* Ag2SnGeTe4 (Fmm2, No. 42): PET-OMat-S (machine-learned potential) G_H 9.58 GPa, E_VRH 25.74 GPa, Poisson's ratio (Hill) 0.343, aggregate compressional wave velocity V_P 2.668 km s⁻¹, polycrystalline shear wave velocity 1.304 km s⁻¹, elastic-constant Debye temperature T_D 134.9 K
* Fr2CuAgTiTe4 (C222, No. 21): PET-MAD-S 1.6+D3(BJ) (machine-learned potential) G_H 14.38 GPa, E_VRH 36.02 GPa, highest Γ-point phonon frequency of the simulation cell 271.2 cm⁻¹, energy of mixing ΔE_mix (reference states: Fr2Cu2TiTe4 and Fr2Ag2TiTe4, both in space group C222) 0.438 meV per atom, Poisson's ratio (Hill) 0.252, aggregate compressional wave velocity V_P 2.634 km s⁻¹
* Zn5STe4 (Imm2, No. 44): Stillinger-Weber (force field) G_H 26.53 GPa, E_VRH 70.58 GPa, Poisson's ratio (Hill) 0.330, aggregate compressional wave velocity V_P 4.389 km s⁻¹, polycrystalline shear wave velocity 2.209 km s⁻¹, elastic-constant Debye temperature T_D 247.2 K
* Cd5S2Se2Te (Imm2, No. 44): Stillinger-Weber (force field) G_H 30.59 GPa, E_VRH 76.99 GPa, Poisson's ratio (Hill) 0.259, aggregate compressional wave velocity V_P 4.141 km s⁻¹, polycrystalline shear wave velocity 2.363 km s⁻¹, elastic-constant Debye temperature T_D 258.6 K
* K2Mg2PAs (P4mm): DFT-PBEsol G_H 20.60 GPa, E_VRH 50.61 GPa, C11 74.35 GPa, C12 8.79 GPa, C13 17.78 GPa
* MgCdSnSe2S (Cm): PET-OMat-S (machine-learned potential) G_H 25.65 GPa, E_VRH 66.88 GPa, highest Γ-point phonon frequency of the simulation cell 249.2 cm⁻¹, energy of mixing ΔE_mix (reference states: MgCdSnS3 and MgCdSnSe3, both in space group P3m1) 4.731 meV per atom, Poisson's ratio (Hill) 0.304, aggregate compressional wave velocity V_P 4.144 km s⁻¹
* Li2SiSe2S (Cc, No. 9): SevenNet-l3i5 (machine-learned potential) G_H 12.79 GPa, E_VRH 33.26 GPa, highest Γ-point phonon frequency of the simulation cell 519.5 cm⁻¹, energy of mixing ΔE_mix (reference states: Li2SiSe3 and Li2SiS3, both in space group Cc) 0.446 meV per atom, Poisson's ratio (Hill) 0.300, aggregate compressional wave velocity V_P 3.956 km s⁻¹
* Ca2IrH5 (I4mm, No. 107): PET-OMAD-S (machine-learned potential) G_H 40.61 GPa, E_VRH 96.55 GPa, C11 102.6 GPa, C12 34.83 GPa, C13 18.62 GPa, C33 116.3 GPa
* NaLaScNbO6 (R3, No. 146): MACE-MPA-0 (machine-learned potential) G_H 42.41 GPa, E_VRH 109.3 GPa, C11 184.5 GPa, C12 86.07 GPa, C13 40.03 GPa, C33 114.8 GPa
* Li2HF (C2/m, No. 12): PET-OMAD-S (machine-learned potential) G_H 51.89 GPa, E_VRH 116.5 GPa, highest Γ-point phonon frequency of the simulation cell 1059 cm⁻¹, energy of mixing ΔE_mix (reference states: LiF and LiH, both in space group Fm-3m) 18.45 meV per atom, Poisson's ratio (Hill) 0.123, aggregate compressional wave velocity V_P 8.292 km s⁻¹
* LaAlGa2O6 (R-3, No. 148): SevenNet-0 (machine-learned potential) G_H 58.40 GPa, E_VRH 153.8 GPa, C11 263.3 GPa, C12 101.7 GPa, C13 71.92 GPa, C33 247.6 GPa
* TeAsBr (P3m1, No. 156): PET-MAD-S 1.6+D3(BJ) (machine-learned potential) G_H 15.61 GPa, E_VRH 38.44 GPa, C11 63.37 GPa, C12 16.47 GPa, C13 11.18 GPa, C33 28.05 GPa
* Ti5Al2 (C2/m, No. 12): EAM (force field) (remark: doubtful: it relaxed to a cell whose proportions differ from the given one's by over 8%) G_H 50.60 GPa, E_VRH 132.4 GPa, Poisson's ratio (Hill) 0.308, aggregate compressional wave velocity V_P 6.699 km s⁻¹, polycrystalline shear wave velocity 3.525 km s⁻¹, elastic-constant Debye temperature T_D 455.6 K
* WMoRu5Cu (Amm2, No. 38): SevenNet-0 (machine-learned potential) G_H 45.88 GPa, E_VRH 130.5 GPa, Poisson's ratio (Hill) 0.422, aggregate compressional wave velocity V_P 5.253 km s⁻¹, polycrystalline shear wave velocity 1.930 km s⁻¹, elastic-constant Debye temperature T_D 268.8 K
* HfMoCN (Pmn21): PET-MAD-S 1.6 (machine-learned potential) G_H 162.2 GPa, E_VRH 408.4 GPa, Poisson's ratio (Hill) 0.258, aggregate compressional wave velocity V_P 6.780 km s⁻¹, polycrystalline shear wave velocity 3.870 km s⁻¹, elastic-constant Debye temperature T_D 567.0 K
* Zn2Sn2P3As (C2, No. 5): PET-MAD-S 1.6 (machine-learned potential) G_H 37.28 GPa, E_VRH 93.69 GPa, Poisson's ratio (Hill) 0.256, aggregate compressional wave velocity V_P 4.882 km s⁻¹, polycrystalline shear wave velocity 2.794 km s⁻¹, elastic-constant Debye temperature T_D 323.6 K
* Zr2CoNi (P2_1/m, No. 11): MACE-MPA-0 (machine-learned potential) G_H 36.90 GPa, E_VRH 101.1 GPa, Poisson's ratio (Hill) 0.370, aggregate compressional wave velocity V_P 4.891 km s⁻¹, polycrystalline shear wave velocity 2.218 km s⁻¹, elastic-constant Debye temperature T_D 291.8 K
* InAl4AsPSb3 (Cm): DFT-PBEsol G_H 30.82 GPa, E_VRH 78.78 GPa, highest Γ-point phonon frequency of the simulation cell 398.8 cm⁻¹, energy of mixing ΔE_mix (reference states: InAl4As2Sb3 and InAl4P2Sb3, both in space group Cm) 0.409 meV per atom, Poisson's ratio (Hill) 0.278, empirically predicted hardness H_V 4.654 GPa
* La2Al2S (R-3m): PET-MAD-S 1.6 (machine-learned potential) G_H 36.89 GPa, E_VRH 93.28 GPa, C11 118.5 GPa, C12 43.06 GPa, C13 43.35 GPa, C33 98.88 GPa
* CsLiCu2Br4 (I222, No. 23): MACE-MPA-0+D3(BJ) (machine-learned potential) G_H 3.97 GPa, E_VRH 10.70 GPa, Poisson's ratio (Hill) 0.347, aggregate compressional wave velocity V_P 2.087 km s⁻¹, polycrystalline shear wave velocity 1.011 km s⁻¹, elastic-constant Debye temperature T_D 107.3 K
* Ta3Mo2WB6 (C2, No. 5): PET-OMat-S (machine-learned potential) G_H 189.7 GPa, E_VRH 466.8 GPa, highest Γ-point phonon frequency of the simulation cell 659.3 cm⁻¹, energy of mixing ΔE_mix (reference states: TaMoB2 and TaWB2, both in space group Amm2) -1.787 meV per atom, Poisson's ratio (Hill) 0.231, aggregate compressional wave velocity V_P 6.579 km s⁻¹
* In3GaAsSb3 (R3m): DFT (LDA) G_H 24.89 GPa, E_VRH 64.18 GPa, C11 86.89 GPa, C12 34.63 GPa, C13 29.31 GPa, C33 96.97 GPa
* Ca2PtRh3 (R-3m): PET-OMat-S (machine-learned potential) G_H 59.18 GPa, E_VRH 153.9 GPa, C11 205.5 GPa, C12 90.11 GPa, C13 85.79 GPa, C33 222.0 GPa
* Ta2SbAsO10 (P-4, No. 81): DFT-PBEsol G_H 52.02 GPa, E_VRH 124.5 GPa, highest Γ-point phonon frequency of the simulation cell 915.3 cm⁻¹, energy of mixing ΔE_mix (reference states: TaAsO5 and TaSbO5, both in space group P4/n) 18.12 meV per atom, Poisson's ratio (Hill) 0.197, aggregate compressional wave velocity V_P 4.559 km s⁻¹
* Pt2RhAuZn2 (I4/mmm): PET-OMAD-S (machine-learned potential) G_H 51.98 GPa, E_VRH 143.2 GPa, highest Γ-point phonon frequency of the simulation cell 225.9 cm⁻¹, energy of mixing ΔE_mix (reference states: Pt3AuZn2 and Rh3AuZn2, both in space group P4/mmm) -1.171 meV per atom, Poisson's ratio (Hill) 0.378, aggregate compressional wave velocity V_P 4.085 km s⁻¹
* Co2Al2Ge (P-3m1, No. 164): SevenNet-0 (machine-learned potential) G_H 48.86 GPa, E_VRH 130.3 GPa, C11 194.5 GPa, C12 110.0 GPa, C13 85.23 GPa, C33 222.5 GPa
* Sr2PdSn3 (Cm, No. 8): MACE-MPA-0 (machine-learned potential) G_H 17.04 GPa, E_VRH 44.84 GPa, Poisson's ratio (Hill) 0.316, aggregate compressional wave velocity V_P 3.184 km s⁻¹, polycrystalline shear wave velocity 1.651 km s⁻¹, elastic-constant Debye temperature T_D 180.7 K
* Hg7S2Se3Te2 (R3m): Stillinger-Weber (force field) G_H 17.04 GPa, E_VRH 45.99 GPa, C11 72.93 GPa, C12 39.01 GPa, C13 37.91 GPa, C33 82.38 GPa
* Mg2TaN3 (C2/c, No. 15): PET-MAD-S 1.6+D3(BJ) (machine-learned potential) G_H 80.32 GPa, E_VRH 203.2 GPa, Poisson's ratio (Hill) 0.265, aggregate compressional wave velocity V_P 6.369 km s⁻¹, polycrystalline shear wave velocity 3.600 km s⁻¹, elastic-constant Debye temperature T_D 518.9 K
* Ag2HgBr2I2 (P1, No. 1): PET-OMat-S (machine-learned potential) G_H 4.71 GPa, E_VRH 12.31 GPa, Poisson's ratio (Hill) 0.307, aggregate compressional wave velocity V_P 1.788 km s⁻¹, polycrystalline shear wave velocity 0.943 km s⁻¹, elastic-constant Debye temperature T_D 94.06 K
* VFe4AlSi2 (R-3m): SevenNet-l3i5 (machine-learned potential) G_H 70.14 GPa, E_VRH 194.4 GPa, C11 388.4 GPa, C12 225.3 GPa, C13 221.4 GPa, C33 444.7 GPa
* Ba3Sc4O9 (R-3, No. 148): rigid-ion Morse (force field) G_H 63.82 GPa, E_VRH 164.5 GPa, Poisson's ratio (Hill) 0.289, aggregate compressional wave velocity V_P 6.407 km s⁻¹, polycrystalline shear wave velocity 3.491 km s⁻¹, elastic-constant Debye temperature T_D 474.5 K